Simulation summary

At the DFT (PBE) level, InGaAl2P4 (R3m, rhombohedral) (remark: doubtful: the cell and its end members may not have kept one structure) shows a mixing energy relative to InAlP2 and GaAlP2 in the R3m structure of 8.696 meV atom⁻¹.